Computed values

Task: estimate the r2SCAN on r2SCAN+rVV10 geometries result for one CH4 molecule in H12Si108 model of a-Si:H with 10% H (at the minimum-energy site of one simulation cell, centre 2.86 Å from the closest atom of the guest-free glass, closest contact H···Si = 2.41 Å) (remark: not checked against measurements; a learned potential made the glass).
Answer: solution energy (from the free gas, negative if bound) 1.03 eV

Q: What does r2SCAN on r2SCAN+rVV10 geometries give for one H2 molecule in a-TiSi2O6 (at the minimum-energy site of one simulation cell, centre 2.41 Å from the closest atom of the guest-free glass, closest contact H···O = 2.29 Å) (remark: not checked against measurements; a learned potential made the glass)?
A: The solution energy (from the free gas, negative if bound) is -0.09 eV.

Task: estimate the r2SCAN+rVV10 on rescaled r2SCAN geometries result for a nitrogen interstitial defect (N_{i}) in Ru2Al3 (space group I4/mmm, #139) (lowest-energy site, N coordinated by 2 Al and 4 Ru, relative to gas-phase N2) (remark: not checked against measurements).
Answer: solution energy (without zero-point energy) 0.25 eV and solution energy (with zero-point energy from r2SCAN) 0.28 eV

Task: estimate the r²SCAN result for an interstitial metal impurity, Au, in hydrogenated amorphous Si with 10 at.% H (q = -1, midgap Fermi level, mean over the most stable site in each supercell) (remark: not checked against measurements; a learned potential made the glass).
Answer: solution energy (against bulk Au) -0.50 eV and solution energy (against a free Au atom) -3.93 eV

Q: What does HSE06 on r2SCAN geometries give for Be dissolved interstitially in a-SiCN:H with 39% H (q = +2, midgap Fermi level, mean over the most stable site in each supercell) (remark: not checked against measurements; the glass is a bond-switching model; the glass settled further in some cells)?
A: The solution energy (against a free Be atom) is -2.11 eV.

Task: estimate the RPBE on rescaled r2SCAN geometries result for the bound H–vacancy pair, with the vacancy on the C site, in VC (space group Fm-3m, #225) (H adjacent to 6 V, relative to the defect-free crystal and gas-phase H2, pure C as reservoir for the removed C) (remark: not checked against measurements; run without spin, though r2SCAN would give the crystal moments).
Answer: solution energy (without zero-point energy) -0.66 eV and solution energy (with zero-point energy from r2SCAN) -0.66 eV

Q: What does PBE0-D3(BJ) on r2SCAN+rVV10 geometries give for one H2 molecule in a-Al2O3 (at the minimum-energy site of one simulation cell, centre 2.5 Å from the closest atom of the guest-free glass, closest contact H···O = 2.28 Å) (remark: not checked against measurements; a learned potential made the glass)?
A: The solution energy (from the free gas, negative if bound) is 0.12 eV.

Q: What does RPBE on rescaled r2SCAN geometries give for a fluorine interstitial defect (F_{i}) in IrO2 (space group P42/mnm, #136) (lowest-energy site, F coordinated by 2 Ir and 6 O, relative to gas-phase F2) (remark: not checked against measurements)?
A: The solution energy (without zero-point energy) is 2.35 eV and the solution energy (with zero-point energy from r2SCAN) is 2.40 eV.

Q: What does PBEsol on r2SCAN geometries give for interstitial Ni in amorphous Ni50Zr50 (geometry-optimized from the largest cavities, site average) (remark: not checked against measurements; a learned potential made the glass)?
A: The solution energy (against bulk Ni) is -0.45 eV.

Q: What does RPBE on rescaled r2SCAN geometries give for the bound O–vacancy pair, with the vacancy on the Ir site, in IrSi (space group Pnma, #62) (O with 2 Si and 1 Ir neighbors, incl. vacancy formation, μ_O from H2O with H2 released, μ_Ir from pure Ir) (remark: not checked against measurements)?
A: The solution energy (without zero-point energy) is 2.33 eV and the solution energy (with zero-point energy from r2SCAN) is 2.13 eV.

Q: What does PBEsol on r2SCAN geometries give for aluminum on the ruthenium site (Al_{Ru}) in RuTi (space group Pm-3m, #221) (remark: not checked against measurements)?
A: The solution energy (against bulk Al and bulk Ru) is 0.92 eV.

Task: estimate the RPBE on rescaled r2SCAN geometries result for interstitial N in Al (space group Fm-3m) (most stable site, N next to 4 Al, N taken from NH3 with release of H2) (remark: the same calculation in r2SCAN missed its lab check on heats of solution).
Answer: solution energy (without zero-point energy) 0.47 eV and solution energy (with zero-point energy from r2SCAN) 0.07 eV

Q: What does r²SCAN give for Sn on Ni's site in NiAl (space group Pm-3m) (rich limits set by the pure elements or spontaneous vacancies, ignoring other compounds) (remark: not checked against measurements)?
A: The solution energy (Ni-rich, Sn from bulk Sn) is 3.65 eV and the solution energy (Al-rich, Sn from bulk Sn) is 2.60 eV.

Task: estimate the RPBE on r2SCAN geometries result for Al on N's site in Ti2N (space group P42/mnm) (rich limits set by the pure elements or spontaneous vacancies, ignoring other compounds) (remark: not checked against measurements).
Answer: solution energy (Ti-rich, Al from bulk Al) 3.24 eV and solution energy (N-rich, Al from bulk Al) 6.79 eV

Task: estimate the PBEsol on r2SCAN geometries result for lithium on the nickel site (Li_{Ni}) in NiSi (space group Pnma, #62) (remark: not checked against measurements).
Answer: solution energy (against bulk Li and bulk Ni) 1.76 eV

Q: What does r²SCAN give for a helium interstitial defect (He_{i}) in TiSi2 (space group Fddd, #70) (most stable site, He next to 1 Ti and 2 Si, host Si displaced off the lattice sites, He taken from He gas) (remark: not checked against measurements)?
A: The solution energy (without zero-point energy) is 3.94 eV and the solution energy (with zero-point energy) is 4.06 eV.

Q: What does DD-PBE0 on r2SCAN geometries give for an extra Cu atom in amorphous SiOₓ with x = 1.75 (charge -1, Fermi level at mid-gap, mean over cells' lowest sites) (remark: not checked against measurements; the glass is a bond-switching model)?
A: The solution energy (against a free Cu atom) is 1.29 eV.

Task: estimate the r²SCAN result for Rh dissolved interstitially in a-SiCN:H with 39% H (q = +2, midgap Fermi level, mean over the most stable site in each supercell) (remark: not checked against measurements; the glass is a bond-switching model; the glass settled further in some cells).
Answer: solution energy (against bulk Rh) 4.58 eV and solution energy (against a free Rh atom) -0.83 eV

Q: What does PBEsol on r2SCAN geometries give for interstitial Ge in organosilicate glass (SiCOH) with a CH3/Si ratio of 2/3 (q = +1, midgap Fermi level, mean over the most stable site in each supercell) (remark: not checked against measurements; the glass is a bond-switching model)?
A: The solution energy (against bulk Ge) is 3.22 eV and the solution energy (against a free Ge atom) is -0.93 eV.

Q: What does PBEsol on r2SCAN geometries give for an extra Bi atom in amorphous Al2O3 (charge +2, Fermi level at mid-gap, mean over cells' lowest sites) (remark: not checked against measurements; a learned potential made the glass)?
A: The solution energy (against bulk Bi) is 2.92 eV and the solution energy (against a free Bi atom) is 0.02 eV.

Task: estimate the r2SCAN on r2SCAN+rVV10 geometries result for one triplet O2 molecule in phosphorus-doped oxide (PSG) with 1 P per 8 Si (Si32P4O74 cell) (most stable site in a single supercell, center 3.27 Å from the nearest unperturbed host atom, shortest guest–host distance d(O–O) = 3.20 Å) (remark: not checked against measurements; the glass is a bond-switching model; the search can miss sites where the gas takes an electron or reacts).
Answer: solution energy (from the free gas, negative if bound) -0.10 eV

Q: What does r2SCAN on r2SCAN+rVV10 geometries give for one H2 molecule in a-Si3N4 (at the minimum-energy site of one simulation cell, centre 2.68 Å from the closest atom of the guest-free glass, closest contact H···N = 2.50 Å) (remark: not checked against measurements; a learned potential made the glass; for the intact gas, which may also react with the glass)?
A: The solution energy (from the free gas, negative if bound) is 0.15 eV.

Task: estimate the rev-vdW-DF2 on r2SCAN+rVV10 geometries result for one He atom in a-HfAl2O5 (at the minimum-energy site of one simulation cell, centre 2.28 Å from the closest atom of the guest-free glass, closest contact He···O = 2.36 Å) (remark: not checked against measurements; a learned potential made the glass).
Answer: solution energy (from the free gas, negative if bound) 0.34 eV

Task: estimate the PBEsol on r2SCAN geometries result for interstitial Al in amorphous TaN (geometry-optimized from the largest cavities, site average) (remark: not checked against measurements; a learned potential made the glass).
Answer: solution energy (against bulk Al) 0.26 eV